a-Si3N4 with an areal density of 4.3 per nm² for NH2 and 4.3 per nm² for NH, (2,4-dimethylpentadienyl)(ethylcyclopentadienyl)ruthenium adsorbed on a full inhibitor layer of butanal (bound by butanal → C4H8O*; 0.9 per nm²), A = 1.16 nm² per cell / r2SCAN+rVV10 (remark: crowded by its periodic images; one patch of a glass that a learned potential made; the slab has a lower form) / shortest H_mol···H_surf contact: 1.96 angstrom / precursor Ru height relative to the top of the undisturbed layer (highest heavy atom): -1.6 angstrom / Q_Bader(adsorbate): 0.02 e
amorphous SiO2 with a methylated surface, used as a model of SiOCH, having 2.8 Si-CH3 and 1.4 OH per square nanometer, Si2H6 adsorbed, A = 1.45 nm² per cell / r2SCAN+rVV10 (remark: one patch of a glass that a learned potential made; the slab may have a lower form) / shortest H_mol···H_surf contact: 2.20 angstrom